DFT results

## Al1 O6 Te1 Tl1 (space group P321)
r²SCAN results
bulk modulus: 171 GPa